Simulation summary

Mg substituting for Al at the Σ3 (111)[1-10] symmetric tilt grain boundary in CsCl-type RuAl, one solute atom per 0.62 nm² by RPBE (remark: not checked against measurements) -> segregation energy at the most stable site, relative to a substitutional site in bulk RuAl (negative = favorable segregation) -0.96 eV